rutile germania, oxygen divacancy (Vac_O–Vac_O) / HSE (remark: v_O–v_O(+4) may not be converged) / complex binding energy ((Vac_O–Vac_O)⁴⁺ from Vac_O²⁺ + Vac_O²⁺, isolated defects minus complex): -0.57 eV
Rb3SmP2S8(10-2) surface in P21, S termination above 2 S, from the bulk band edges / HSE (remark: 4f levels left out) / ionisation energy: 5.57 eV
Zn2GaPN4 in I-4, Al on Zn's site, site 2a at 0 0 0, in equilibrium with the phases into which the crystal would decompose / r²SCAN with HSE06 band edges / defect formation energy at mid-gap: -0.02 eV
Ti2FeNiSb2 in R3m, (10-11) surface, ending in Sb over Ti and Ni / r²SCAN / electron work function: 4.60 eV
indium tin oxide In4Sn3O12 in P1, (20-1) slab, O termination above O and O, from the bulk band edges / r²SCAN / electron affinity: 5.50 eV
Sc2CuAl intermetallic in P4/mmm, (001) slab, Al termination above Sc / r²SCAN / electron work function: 3.89 eV
ZnPdF6 in R-3, self-trapped electron / r²SCAN / E_ST: 0.69 eV / level position below the CBM: 1.55 eV / lattice distortion energy: 0.86 eV / hopping activation energy E_a: 0.29 eV
strontium calcium silicide SrCaSi in Pnma, substitutional lithium on the strontium site (Li_Sr) / DD-RSH-CAM / (0/1-) defect level above the top of the valence band: 0.01 eV / (0/1-) defect level below the bottom of the conduction band: 0.79 eV
Ca4Bi1.467Sb0.533O in I4/mmm, random solid solution / HSE / calculated bandgap energy: 1.45 eV
hexavanadium tridecaoxide (V6O13) in Fmmm, (012) slab, 0.5 O (out of VO) termination above V / r²SCAN / average surface stress (f_xx + f_yy)/2 (positive in tension): 0.6 N/m
BaGeSi3O9 in P-6c2, substitutional fluorine on the oxygen site (F_O), crystallographic site 12l, frac. coords. 0.1 0.43 0.11, growth regime where the defect forms most easily / r²SCAN with HSE06 band edges / defect formation energy at mid-gap: 0.99 eV
Ho2Ni2Pb intermetallic in Cmmm, (010) slab, Ho termination above Ni / r²SCAN / electron work function: 2.97 eV